Computed values

We ran DFT (r2SCAN) on an isolated 0.5 nm thick (100) slab of Nb in Im-3m, #229 (thickness of 3 atomic planes) (remark: this method missed its lab check on elements' work functions) and found that its work function is 3.63 eV.
When R3m-structured InGaZnO4 with 7.7×10²⁰ Ge atoms per cubic centimeter in place of 6.25% of its Zn atoms (gallium and zinc occupying different crystal layers, neutral dopant superlattice, r2SCAN cell parameters of the undoped host, SOC excluded) is calculated with LAK on r2SCAN geometries (remark: not checked against measurements), the cell volume times rms matrix element of the dopant potential between conduction states separated by 0.60 Å⁻¹ and lying 1.09 eV from the band edge is 66 eV Å³.